Compound, Space group, System, Method, K0 [GPa]
NiPdIn2, #12, -, r2SCAN, 110
CoRh2GeO6, #146, -, r2SCAN+U, 223
ordered Rb0.4Na1.6O, #139, -, PBE, 36
KPt3AlO8, #166, -, r2SCAN, 53
tantalum digermanide, #180, -, r2SCAN, 163
NdRu2P2, #139, -, r2SCAN, 96
Ba2AuBi, #139, -, r2SCAN+rVV10, 33
Tl5ScO4, #11, -, r2SCAN+rVV10, 27
NiPd2Be2, I4/mmm, -, r2SCAN, 187
CsK2ScV2O8, #164, -, r2SCAN+rVV10, 64
magnesium telluride, #216, -, r2SCAN+rVV10, 39
Ni6SiO8, #225, -, r2SCAN+U, 195
ScFeGe, #189, -, PBE, 100
CrNiB, #62, NM calculation, r2SCAN, 298
YbPdAs, #194, -, r2SCAN, 90
VPdBe, #62, -, r2SCAN, 175
KSn2As2, #194, -, r2SCAN, 36
HfNiGa, Pnma, -, r2SCAN, 161
TaMn2, #194, -, r2SCAN, 118
LiAu2I3, #12, -, r2SCAN+rVV10, 13
ScAlSe3, #12, -, r2SCAN, 61
TmPtTl, P-62m, -, PBE, 98
IrBi2, #60, -, r2SCAN, 101
CsMn2P2, #139, -, r2SCAN, 30